Simulation summary

r2SCAN predicts that an H atom (neighbours Ga at 1.54 Å (which has 3 O); nearest O at 2.62 and 2.85 Å) at an O vacancy holding one H (charge -1; as H on metal; the missing O was bonded to 1 In, 1 Ga and 1 Zn; nearest metals In at 1.7 Å, Zn at 1.8 Å, Ga at 2.3 Å, In at 3.7 Å and In at 4.2 Å) in a-InGaZnO4 at a low density of 4.75 g/cm³ (remark: such values missed their lab check, which had only other elements; a learned potential made the glass; metals trap two of the electrons, and in HSE06 such forms are almost never as stable as charge +1) has a NQCC C_Q for ²H of 0.078 MHz and a quadrupolar asymmetry parameter ηQ of 0.06.